Calculated properties

Within GFN1-xTB (tight binding), ordered In0.4Ga0.4Al0.2P0.8As0.2 in Cm, No. 8 is found to have a Voigt–Reuss–Hill shear modulus of 31.74 GPa, a Hill-averaged Young's modulus of 82.57 GPa, a maximum zone-centre phonon frequency ω_max of the modelled cell of 418.1 1/cm, a Hill-averaged Poisson ratio of 0.301, an empirical Vickers hardness estimate of 4.793 GPa and a longitudinal sound velocity v_l (polycrystalline) of 5.144 km s⁻¹.